We ran PET-OMat-S+D3(BJ) (machine-learned potential) on YHBrI (space group P63mc) and found that its lowest zone-center optical phonon frequency (negative if imaginary) is 18.85 cm^-1.
When Mn2FeCo (space group #160) is calculated with r2SCAN (remark: doubtful), the lowest zone-center optical phonon frequency (negative if imaginary) is 75.68 cm^-1.